- RbCd4As3 (P4/mmm), temperature: 300, doping: 20: scattering in proportion to the density of states in r²SCAN with spin-orbit coupling Seebeck coefficient with 10²⁰ electrons per cm³ at 300 K, with scattering in proportion to the density of states 15 μV/K, Seebeck coefficient with 10²⁰ holes per cm³ at 300 K, with scattering in proportion to the density of states -20 μV/K
- La3Au3Sb4 (I-43d), temperature: 300, doping: 20: scattering in proportion to the density of states in r²SCAN with spin-orbit coupling Seebeck coefficient with 10²⁰ electrons per cm³ at 300 K, with scattering in proportion to the density of states -34 μV/K, Seebeck coefficient with 10²⁰ holes per cm³ at 300 K, with scattering in proportion to the density of states 162 μV/K